First-principles data

orthorhombic nickel monosilicide (Pnma), off-center C_Ni paired with off-center N_Ni, MnP type structure, 96-site supercell, 2.58 Å apart, on lattice sites 2.65 Å apart, sharing no host neighbours, C beside 3 Si and 1 Ni, N beside 3 Si; r2SCAN meta-GGA; shortest N-Si interatomic distance: 1.77 angstrom; offset Δr(N) from the lattice site: 1.10 angstrom